Simulation summary

crystal	space group	case	method	remark	result
LaBa2SbO6	P4/mmm, tetragonal	cell parameters taken from Ba2TlSbO6	DFT (PBEsol)	-	calculated Eg 0.00 eV
ramsdellite TiO2	Pnma	+1% biaxial strain in the (100) plane	GFN1-xTB (tight binding)	-	energy relative to the unstrained structure 1.397 meV per atom; average in-plane stress (tensile positive) 2.252 GPa
Fe2MnTi	P4/mmm, tetragonal	-	DFT (PBEsol)	-	calculated density 7.727 g/cm3; mean nearest-neighbour distance 2.465 Å; lattice parameter a 3.996 Å; unit-cell edge length c 2.886 Å; mean distance d_avg of the 14 nearest atoms from the Fe site 2.628 Å
TiReSe4	Cmmm, orthorhombic	-	r²SCAN+SOC	-	D(E) averaged from about 0.2 eV below to about 0.2 eV above EF 0.788 states/eV per atom
Ti2Co3Al	P4/mmm	-	TM	-	E_f -0.50 eV/atom
LaAlTiO5	C2/c	-	DFT (PBEsol)	doubtful	conduction-band effective mass 3.00 m0
In2Au5	Cccm, orthorhombic	-	hybrid DFT (HSE06)	-	calculated Eg 0.00 eV
Sn4NiPd2	R-3m, rhombohedral	uniaxial [1-100] strain of +1.5%	HISS	-	D(E) averaged from about 0.2 eV below to about 0.2 eV above EF 0.270 states/eV per atom; energy relative to the unstrained structure 1.092 meV per atom; axial stress under uniaxial loading (tensile positive) 1.024 GPa
InTa4MgC2	P-6m2, hexagonal	-	hybrid DFT (HSE06)	-	D(E) averaged from about 0.2 eV below to about 0.2 eV above EF 0.303 states/eV per atom
Au2SrSiS4	I222, orthorhombic	-	DFT (r2SCAN)	-	mh* (harmonic average over directions) 0.529 m0
Ba4SbTe2I	I4/mmm, tetragonal	-	GW (G0W0@r²SCAN)	-	calculated direct gap Eg,dir 1.654 eV
Cr2Zr2CN3	Imm2, orthorhombic	spin-paired calculation	TM	doubtful: it includes the strain energy of another functional's geometry	total energy with respect to the ferromagnetically initialized calculation 47.05 meV per Cr atom
Pt5W	P4/mmm, tetragonal	-	DFT (r2SCAN)	-	elastic stiffness coefficient c44 79.22 GPa; Poisson's ratio νH in the Hill approximation 0.363; longitudinal wave speed cL in a polycrystal 4.307 km/s; shear sound speed (polycrystalline) 1.996 km/s; Debye temperature from elastic constants 269.2 K
ScKFr2Cl6	Fm-3m, cubic	-	PET-MAD-S 1.6 (machine-learned potential)	-	longitudinal wave speed cL in a polycrystal 2.934 km/s; shear sound speed (polycrystalline) 1.594 km/s; Debye temperature from elastic constants 165.4 K
Ta5W4Mo	P4/mmm	-1.5% uniaxial strain along [110]	hybrid DFT (HSE06)	-	calculated Eg 0.00 eV
Al2Ag5Ca2	P4/mmm, tetragonal	-	PET-OMAD-S (machine-learned potential)	-	E_f -0.21 eV/atom